Computed values

wurtzite ZnO (P63mc), vacancy of O next to a vacancy of Zn, charge +2, spin 1, about Cs symmetry, nucleus: Zn with 4 O at 1.94 to 2.01 Å, 2.01 Å from the atom with the most spin, mean of 2 alike, the higher in isotropic coupling's size of 2 such
functional: HSE
remark: the isotropic part lacks core polarization
⁶⁷Zn HFC tensor eigenvalue of least magnitude: -7.35 MHz
⁶⁷Zn HFC tensor eigenvalue of intermediate magnitude: -10.9 MHz
largest-magnitude principal value of the ⁶⁷Zn hyperfine tensor: -11.1 MHz